Simulation summary

| compound | case | theory | remark | quadrupole coupling C_Q of ¹¹⁵In [MHz] |
|---|---|---|---|---|
| a-InGaZnO4 at a low density of 5.24 g/cm³ | In atom (bonded to 5 O at 2.09 to 2.17 Å), no defects, quench #6 | LAK on r2SCAN geometries | such values missed their lab check, which had only other elements; a learned potential made the glass | -122 |